According to DFT (r2SCAN), Ir1 Mn3 N1 (space group Pm-3m, #221) (remark: doubtful) has an electronic density of states near the Fermi level (within about 0.2 eV) of 1.262 states/eV per atom. At the r²SCAN+rVV10 level, S6 Sn1 W1 Zr1 (space group P3m1, #156) shows an electronic density of states near the Fermi level (within about 0.2 eV) of 0.210 states/eV per atom. According to DFT (PBE), C2 Ge2 Si3 Sn1 (space group Pm, #6) (+1.6% (010) biaxial strain, out-of-plane dimension fixed) has an electronic density of states near the Fermi level (within about 0.2 eV) of 0.056 states/eV per atom. According to SCAN, N1 Sc1 Ti3 (space group Pm-3m, #221) (at 1.5 GPa) has an electronic density of states near the Fermi level (within about 0.2 eV) of 1.082 states/eV per atom. According to DFT (PBEsol), InBi (space group P63mc) (remark: doubtful) has an electronic density of states near the Fermi level (within about 0.2 eV) of 0.045 states/eV per atom. According to SCAN, TiGa (space group P4/nmm) (on the lattice of TiAl) has an electronic density of states near the Fermi level (within about 0.2 eV) of 0.884 states/eV per atom and an avg. Fermi velocity vF of 2.707 10⁵ m/s. At the DFT (PBEsol) level, Rh6 Ta1 W1 (space group P4/mmm, #123) shows an electronic density of states near the Fermi level (within about 0.2 eV) of 0.584 states/eV per atom. According to AM05, Hf1 Si4 Ti2 W1 (space group Pm, #6) (+0.8% uniaxial strain parallel to [100]) has an electronic density of states near the Fermi level (within about 0.2 eV) of 0.550 states/eV per atom.